Calculations on a C dangling bond (backed by three C, a C on a Si site of the top layer) with added O near the interface of SiO2 on the polar faces of 4H-SiC (model 4) (1.1 Å into the 4H-SiC from interface 1, the Si face, (0001), of 4H-SiC against SiO2) with HISS (remark: one site in one model; the site was built around H, so may be tight; a lower structure may be missing; the defect moves or rebonds away from this site; not checked against measurements) yield a passivation reaction energy Er w.r.t. O2 molecules, with the Fermi energy at the centre of the 4H-SiC band gap (negative values exothermic) of -1.84 eV and a passivation reaction energy (negative if exothermic) from H2O, releasing H2 (Fermi level at mid-gap of 4H-SiC) of 0.92 eV.